{"formula": "monoclinic HfO2", "sg": "P21/c, monoclinic", "case": "C_O-Sr_Hf complex, charge -2, on the O site with 3 Hf at 2.04 to 2.14 Å, atom: Hf with 6 O at 1.97 to 2.49 Å and 1 C at 2.11 Å, 2.1 Å from the defect", "xc": "r2SCAN", "QTAIM atomic charge of Hf in the ground state [e]": 2.44, "shift in the QTAIM atomic charge of Hf from its value in the defect-free crystal [e]": -0.21}